First-principles data

With MACE-MPA-0+D3(BJ) (machine-learned potential), we obtain for ordered Mo0.75W0.25Se0.25S1.75 (space group Cm, No. 8) an enthalpy of mixing ΔH_mix from the Imm2 end members Mo3WS8 and Mo3WSe8 of 0.874 meV atom⁻¹. With HISS+SOC, we obtain for Mo3WSe4S4 (space group Cm) (remark: doubtful: it includes the strain energy of another functional's geometry) an enthalpy of mixing ΔH_mix from the Imm2 end members Mo3WS8 and Mo3WSe8 of -0.863 meV atom⁻¹. Calculations on ordered Mo0.75W0.25Se1.5S0.5 (space group Cm, No. 8) with GFN1-xTB (tight binding) (remark: doubtful: it includes the strain energy of another functional's geometry) yield an enthalpy of mixing ΔH_mix from the Imm2 end members Mo3WS8 and Mo3WSe8 of -12.56 meV atom⁻¹.